Calculated properties

When MgCd4Se5 [No. 160] (under biaxial strain of +2.4% in the (0001) plane) is calculated with HSE06 (remark: without LO-TO splitting), the top zone-centre optical mode is 294 cm-1.
When SrCuSeF [No. 129] (uniaxial strain ∥ [110]: -2%) is calculated with HISS (remark: without LO-TO splitting), the top zone-centre optical mode is 318 cm-1.
We ran PET-OMat-S (machine-learned potential) on Ti2AgAl3 [No. 65] (under biaxial strain of -1.5% in the (010) plane) (remark: without LO-TO splitting) and found that its top zone-centre optical mode is 345 cm-1.
When GeSb3 [No. 166] is calculated with HISS (remark: without LO-TO splitting), the top zone-centre optical mode is 183 cm-1.